DFT results

gas-phase dissociation EtCpH → C7H9 (SMILES C[CH]C1=CC=CC1) + H, parent molecule: 1-ethylcyclopentadiene by PBE0-D3(BJ)//ωB97X-D3(BJ) (remark: not checked against measurements) => 0 K bond dissociation energy 3.12 eV
gas-phase dissociation InF3(PMe3) → InF3 + PMe3 by PBE0-D3(BJ)//ωB97X-D3(BJ) (remark: not checked against measurements) => 0 K bond dissociation energy 1.71 eV
gas-phase dissociation TiCl(NMe2)2 → TiCl(NMe2) + NMe2 by r2SCAN-D4//ωB97X-D3(BJ) (remark: not checked against measurements) => 0 K bond dissociation energy 3.44 eV
the gas-phase dissociation HC3N → NCCC + H, parent molecule: cyanoacetylene by CCSD(T)//ωB97X-D3(BJ) (remark: not checked against measurements) => 0 K bond dissociation energy 5.80 eV